According to GGA-PBE, NbYO4 (space group Cmmm) has a hole effective mass (harmonic mean over directions) of 2.369 mₑ, an isotropic shear modulus μ (Hill approximation) of 76.03 GPa, an isotropic Young's modulus in the Voigt–Reuss–Hill (VRH) scheme of 198.2 GPa, a Poisson's ratio (Voigt–Reuss–Hill average) of 0.303 and a longitudinal wave velocity of the polycrystalline aggregate of 7.303 km/s.
According to LAK, TiHfSn2O6 (space group Amm2) (+1.2% uniaxial strain parallel to [001]) has a hole effective mass (harmonic mean over directions) of 0.529 mₑ.
According to rVV10, Sn5Ge3O8 (space group Cm) has a hole effective mass (harmonic mean over directions) of 1.914 mₑ.
According to GGA-PBE, Zn6SSe5 (space group Cm) has a hole effective mass (harmonic mean over directions) of 0.291 mₑ.
According to GGA-PBE, Sn2MgCdO6 (space group R3) (biaxially strained by +1.2% in the (11-20) plane) has a hole effective mass (harmonic mean over directions) of 2.378 mₑ, an E(ε) − E(0) of 2.379 meV per atom and an avg. in-plane stress (+ = tension) of 2.480 GPa.
At the GGA-PBEsol level, TiSn2Pb3O9 (space group Pm) (+1.6% (001) biaxial strain, out-of-plane dimension fixed) (remark: doubtful) shows a hole effective mass (harmonic mean over directions) of 0.927 mₑ.
At the GGA-PBEsol level, MgSiO3 (space group C2/m) (+3% biaxial strain in the (001) plane) shows a hole effective mass (harmonic mean over directions) of 2.788 mₑ, an E(ε) − E(0) of 15.14 meV per atom and an avg. in-plane stress (+ = tension) of 7.838 GPa.
At the DFT-LDA level, TiSiO4 (space group Cmmm) (+1% biaxial strain in the (001) plane, other dimensions held) shows a hole effective mass (harmonic mean over directions) of 1.794 mₑ, an E(ε) − E(0) of 3.213 meV per atom and an avg. in-plane stress (+ = tension) of 5.625 GPa.
At the PW91 level, Li2NaF3 (space group Immm) shows a hole effective mass (harmonic mean over directions) of 2.309 mₑ.
According to GGA-PBEsol, Mg4GeSiO8 (space group P3m1) (+2.25% (10-10) biaxial strain, out-of-plane dimension fixed) has a hole effective mass (harmonic mean over directions) of 3.760 mₑ and an avg. in-plane stress (+ = tension) of 6.348 GPa.
According to optB86b-vdW, SnSi3O8 (space group R3m) has a hole effective mass (harmonic mean over directions) of 2.198 mₑ.
According to r²SCAN+D4, SrBaF2Cl2 (space group Imma) (+1% uniaxial strain parallel to [010]) has a hole effective mass (harmonic mean over directions) of 1.605 mₑ.